Formula	Space group	System	Functional	Remark	Result	lab value
Ag1 Sc1 Zn4	P6₃mc	-	r²SCAN+SOC	-	calculated band gap 0.00 eV	-
In1 N3 Sc2	P2/m	neutral missing In atom (v_In), 24-atom supercell, referenced to the pure elements	DFT (r2SCAN)	-	E_f 5.30 eV	-
Ca9 O2 Sn3	P-3m1	Ga atom occupying a Sn lattice site (Ga_Sn) (site 2 of 2), substitution level 1/6	DFT-PBEsol	-	substitutional energy 1.45 eV	-
Al1 Pt5	C2/m	-	hybrid DFT (HSE06)	-	calculated band gap 0.00 eV	-
rock-salt TaC	Fm-3m	-	optB86b-vdW	-	near-Fermi-level density of states (DOS, window half-width ≈ 0.4 eV) 0.316 states/eV per atom	-
Ag1 Cd1 Rb1 Se2	I-4m2	-	hybrid DFT (HSE06)	-	mean atomic volume 28.2 Å3/atom	-
Ta5Ru6Cu	Immm	(001) surface, 19.7 Å film	DFT (r2SCAN)	-	surface energy γ 2.57 J/m^2	-
Ni1 Pt1 Ru1 Ta1	Pmmm	-	DFT-PBEsol	-	near-Fermi-level density of states (DOS, window half-width ≈ 0.4 eV) 0.676 states/eV per atom	-
Cd2 Hg1 Se1 Te2	Cmc2₁	-	TM	-	mh* (harmonic average over directions) 0.155 m0	-
ordered Mg₀.₂₅Zn₀.₅Cd₀.₂₅O	Pmmm	-	MS-B86bl	doubtful: the cell and its end members may not have kept one structure	excess enthalpy over a mechanical mixture of Pmmm MgCd₃O₄ and Pmmm MgZn₃O₄ 35.08 meV per atom	-
Bi2 Ca1 O6 Zr1	R3	neutral Zr antisite on the Bi site (Zr_Bi) (site 2 of 2), supercell of 30 atoms	DFT-PBEsol	-	total magnetic moment per cell 1 Bohr magnetons	-
ordered Cd₀.₈Zn₀.₂S₀.₈Se₀.₂	Imm2	(010) face, 8.1 Å thick film	PET-OMAD-S (machine-learned potential)	-	surface energy γ 0.39 J/m^2	-
Ba2SrBi2	P-3m1	-	hybrid DFT (HSE06)	-	calculated band gap 0.58 eV	-
AgGaS2	Pmn21	-	vdW-DF3-opt1	-	near-Fermi-level density of states (DOS, window half-width ≈ 0.2 eV) 0.041 states/eV per atom	-
Ga4 Y3 Zn4	C2/m	neutral O in an interstitial position (Oᵢ), 33-atom supercell, referenced to the pure elements	hybrid DFT (HSE06)	doubtful: it includes the strain energy of another functional's geometry	E_f -3.21 eV	-
merenskyite (PdTe₂)	-	Cu atom occupying a Pd lattice site (Cu_Pd), substitution level 1/9	hybrid DFT (HSE06)	-	near-Fermi-level density of states (DOS, window half-width ≈ 0.4 eV) 0.385 states/eV per atom	-
Sb3 Sn1	R-3m	-	r²SCAN+SOC	-	near-Fermi-level density of states (DOS, window half-width ≈ 0.2 eV) 0.287 states/eV per atom	-
In2AlF6	C2/m	(010) surface, 3.6 Å film	DFT (LDA)	-	near-Fermi-level density of states (DOS, window half-width ≈ 0.2 eV) 0.072 states/eV per atom	-
Ti3TaIn2C2	P3m1	-	DFT (r2SCAN)	-	calculated band gap 0.00 eV	-
Al3 Ba1 Zn1	-	(100)-oriented film, thickness ≈ 13 Å, Mg substituted for the outermost Zn	HISS	-	near-Fermi-level density of states (DOS, window half-width ≈ 0.2 eV) 0.351 states/eV per atom	-
Au1 Cu2 Y3	P4/mmm	-	PET-MAD-S 1.6 (machine-learned potential)	-	C44 31.95 GPa; Poisson's ratio (Voigt–Reuss–Hill average) 0.310; polycrystalline longitudinal sound velocity 3.933 km/s; aggregate shear-wave velocity VS 2.065 km/s; Debye characteristic temperature from elastic data 246.9 K	-
Cu2SnTe3	Cc	-	SevenNet-0 (machine-learned potential)	-	formation energy from the elements -0.17 eV/atom	Cu2SnTe3 (phase not stated): formation enthalpy -118.7 kJ/mol (298 K, EMF)
Cr2 Ga1 S8 Ti2	Imm2	P atom occupying a S lattice site (P_S) (next to 2 Cr, 1 Ga and 1 Ti), substitution level 1/16	DFT (r2SCAN)	-	lattice constant a 7.019 Å; b 7.085 Å; cell length c 9.882 Å; average distance from the dopant site to its 4 nearest neighbors 2.420 Å; relative change in volume per atom 0.137 %	-
MgScRhZn	F-43m	-	DFT-PBEsol	-	formation energy from the elements -0.49 eV/atom	-
BeZn2Hg2Te5	Pm	-	revTPSS	-	mean atomic volume 29.8 Å3/atom	-
BaCaTe4	P4/nbm	Sr substituting for Ca, 1 in 8	r²SCAN+rVV10	-	substitutional energy -0.30 eV	-
Al3 As6 Ga1 In2	P31m	Ge atom occupying an Al lattice site (Ge_Al), substitution level 1/9	DFT (LDA)	-	calculated largest energy gap near the Fermi level 0.215 eV; calculated energy gap between occupied and unoccupied states 0.000 eV	-
Mo2 Nb1 Ti1	Fm-3m	neutral Mo antisite on the Ti site (Mo_Ti), 32-atom supercell, referenced to the pure elements	DFT (r2SCAN)	-	E_f -0.28 eV	-
Pb7S4Se3	C2/m	As substituting for Se (site 2 of 2), 1 in 9	r²SCAN+rVV10	-	substitutional energy 1.83 eV	-
Rb1 Sb1	P2₁2₁2₁	(001) face, 12.7 Å thick film	sX-LDA	-	conduction band minimum below the vacuum level 1.50 eV	-
O1 V1	P4/nmm	neutral missing vanadium atom (Va_V), supercell of 32 atoms, under oxygen-rich conditions	DFT-PBEsol	doubtful	E_f -5.96 eV	-
CuAuSn	I4/mmm	(100) surface, 6.1 Å film	DFT (r2SCAN)	-	mean nearest-neighbour distance 2.655 Å; z_max − z_min of the slab's atomic positions 4.138 Å; shortest interatomic distance d_min 2.596 Å	-